Computed values

* gas-phase reaction [CaEt2]2 → 2 CaEt2: PBE0-D3(BJ) (remark: not checked against measurements) dissociation enthalpy ΔH at 298 K 245.2 kJ mol⁻¹, entropy of reaction, ΔS_rxn (T = 298 K, P = 1 bar) 209 J/(mol K)
* amorphous InGaZnO4 of low density (5.24 g/cm³), O atom (bonded to 2 In and 1 Ga at 1.91 to 2.11 Å), defect-free, quenched sample 7: r2SCAN with semicore states (remark: such values missed their lab check; a learned potential made the glass) electric quadrupole coupling constant C_Q of the O-17 nucleus 5.71 MHz
* amorphous In-Ga-Zn oxide (In:Ga:Zn = 2:1:1), O atom (bonded to 1 In, 2 Ga and 1 Zn at 1.91 to 2.31 Å), defect-free, quenched sample 1: r2SCAN with semicore states (remark: such values missed their lab check; a learned potential made the glass) electric quadrupole coupling constant C_Q of the O-17 nucleus 2.61 MHz
* OH-terminated amorphous HfO₂ (6.7 OH nm⁻²), reaction O-H* + Hf(MeCp)2Me(OMe) → O-Hf(MeCp)2Me* + MeOH (Hf(MeCp)2Me(OMe) = methoxo(methyl)bis(methylcyclopentadienyl)hafnium) at a full inhibitor layer of butanethiol (bound by BuSH + OH* → C4H9S* + H2O; 3.3 per nm²), less one molecule per cell,, 1.19 nm² cell, gas at 10 Pa: transition-state theory on ωB97M-V//r2SCAN+rVV10 (remark: not checked against measurements; one patch of a glass that a learned potential made; with estimated vibrations) Arrhenius activation energy at 250 °C, relative to the adsorbed state 0.37 eV, log10 of the first-order rate constant for reaction of the adsorbed species, in s⁻¹, at 250 °C 6.9, log10(k_rev/s⁻¹) at 250 °C 9.7, Arrhenius desorption energy E_des of the gaseous product, T = 250 °C 0.64 eV, log10(k_des/s⁻¹) of the gaseous product at 250 °C 9.5, log10 of the reaction probability per surface collision at 250 °C -3.0
* the gas-phase dissociative electron attachment e⁻ + SiMeBr2 → SiBr2 + CH3⁻: PBE0-D3(BJ)//ωB97X-D3(BJ) (remark: not checked against measurements) thermodynamic threshold energy at 0 K 2.25 eV
* α-quartz silica [P3₂21], P-for-Si substitution (PSi), net spin 1 μB at charge 0 and 0 μB at charge -1, in a metastable form at charge 0: HISS + one-dimensional multiphonon theory with HSE06 coupling (remark: one charge is never the lowest (negative U); one vibration describes it poorly; other routes probably dominate; depends on where the coupling is taken; such values missed their lab check badly, and real capture can be far faster) direct nonradiative multiphonon hole capture cross section at T = 300 K, initial charge state -1 1.4e-23 cm²
* gas-phase reaction Ti(OtBu)4 + HF → TiF(OtBu)3 + tBuOH: transition-state theory on ωB97M-V//PBE0-D3(BJ) (remark: not checked against measurements; the reactants first form a complex; the barrier from the reactants' complex may be much higher) log10 k_eff (s⁻¹) per molecule at 100 Pa co-reactant pressure and 200 °C 4.1, log10 k_eff (s⁻¹) per molecule at 100 Pa co-reactant pressure and 300 °C 3.7, log10 k_eff (s⁻¹) per molecule at 100 Pa co-reactant pressure and 400 °C 3.4
* CoSi₂(111) without adsorbates, its outer trilayer consisting of one Co plane between two Si planes, O atom (bonded to C, and to Si of the surface; O-C 1.39 Å, O-surface Si 1.75 Å) of intact adsorbed W(CO)6, coverage 0.91 per nm²: r2SCAN+rVV10 (remark: partly dissociated, with a bond stretched by over 18%; at best metastable, as a reacted form is lower) height h above the top non-H atom of the adsorbate-free slab 1.3 Å